Computed values

DFT (r2SCAN) predicts that Zn substituting for Ru in NbRu2Al (Fm-3m) (1 in 16) has an energy of substitution of 1.84 eV. DFT-PBEsol gives Pb_{Ga} in 3R-silver gallium oxide (1 in 13) an energy of substitution of 3.88 eV. DFT-PBEsol gives Al_{Sn} in AuSn₂ (#15) (1 in 16) an energy of substitution of 0.14 eV. r2SCAN+rVV10 gives Ag substituting for Cu in CoCuF6 (C2/m) (1 in 4) (remark: doubtful: the cells may be in different spin or electronic states, so their differences needn't come from the stated change) an energy of substitution of 1.67 eV. WC predicts that Ge substituting for Ga (next to 4 As) in In2Ga2As3Sb (Pmm2) (1 in 8) (remark: doubtful: it includes the strain energy of another functional's geometry) has an energy of substitution of 0.86 eV. hybrid DFT (HSE06) predicts that Ga substituting for Al (site 1 of 3) in Y2IrPt3Al4 (P-4m2) (1 in 16) has an energy of substitution of 0.40 eV. hybrid DFT (HSE06) predicts that Rb substituting for Li (3-fold site) in Li2O (Pnma) (1 in 32) has an energy of substitution of 4.19 eV. DFT (LDA) gives Si_{B} in Ca₂BN₂F (#62) (1 in 8) (remark: doubtful: it includes the strain energy of another functional's geometry) an energy of substitution of 2.99 eV. DFT-PBEsol gives Sc_{Nb} in Nb₂CrFe₃ (#194) (1 in 12) an energy of substitution of 0.09 eV. DFT-PBEsol gives Ta substituting for Ti (site 5 of 5) in Ti7VSi8 (Pmmm) (1 in 14) an energy of substitution of 0.69 eV. rev-vdW-DF2 predicts that Si_{Al} in MgLa₂Al (#123) (1 in 8) (remark: doubtful: it includes the strain energy of another functional's geometry) has an energy of substitution of -0.36 eV. hybrid DFT (HSE06) predicts that Zr_{Hf} in Hf₂CSn (#166) (1 in 14) has an energy of substitution of -0.17 eV. r2SCAN+D3(BJ) gives I_{Te} (site 3 of 5) in Sb₄SeTe₅ (#8) (1 in 15) (remark: doubtful: it includes the strain energy of another functional's geometry) an energy of substitution of -0.03 eV. DFT-PBEsol predicts that Bi substituting for Al (6-fold site) in δ-Al3Ni2 (P-3m1) (1 in 18) has an energy of substitution of 2.48 eV. hybrid DFT (HSE06) gives Cl_{Se} (site 1 of 3) in BaYBSe₄ (#11) (1 in 16) an energy of substitution of -0.09 eV. hybrid DFT (HSE06) predicts that Mo_{W} (site 2 of 2) in TaNbW₂Se₈ (#156) (1 in 8) (remark: doubtful: it includes the strain energy of another functional's geometry) has an energy of substitution of -0.43 eV.